InGaZnO4 (amorphous, quench rate = 3 K/ps), Zn atom (with a share of the trapped electrons; neighbours O at 1.92, 2.09 and 2.11 Å; nearest metal Ga at 2.44 Å; 1.77 Å from the defect) at an O vacancy (charge 0; the missing O was bonded to 1 Ga and 2 Zn; nearest metals Ga at 1.4 Å, Zn at 1.8 Å, Zn at 1.9 Å, Ga at 2.9 Å and Ga at 3.0 Å); r2SCAN meta-GGA (remark: not checked against measurements; a learned potential made the glass; with the core hole its sign may differ); initial-state Zn 1s binding-energy shift (relative to its element's mean in the defect-free film): 0.70 eV; initial-state Zn 1s binding-energy shift (relative to the same atom without the defect): 0.65 eV